{"formula": "Sc2GaAl3N6", "sg": "P-1", "xc": "PBE", "V/N [Å³/atom]": 9.8}
{"formula": "cubic double perovskite Sr2CrReO6", "case": "+1.5% biaxial strain in the (111) plane", "xc": "PBE", "remark": "doubtful", "V/N [Å³/atom]": 12.4}
{"formula": "WMoSe2Te2", "sg": "P3m1", "xc": "PBE+D3(BJ)", "V/N [Å³/atom]": 21.9}
{"formula": "HgZnSTe", "sg": "R3m", "case": "at 2 GPa", "xc": "revPBE+D3(BJ)", "V/N [Å³/atom]": 25.7}
{"formula": "MgZn5O6", "sg": "P3m1", "case": "+3% biaxial strain in the (10-10) plane", "xc": "PBEsol", "V/N [Å³/atom]": 12.2}
{"formula": "Hf2VS6", "sg": "P-3m1", "xc": "PBE+D3(BJ)", "V/N [Å³/atom]": 19.8}
{"formula": "TiTaNbCo9", "sg": "P4mm", "case": "+1.5% biaxial strain in the (110) plane", "xc": "PBEsol", "V/N [Å³/atom]": 11.6}
{"formula": "MgLaLuO4", "sg": "I4mm", "xc": "PBEsol", "V/N [Å³/atom]": 12.3}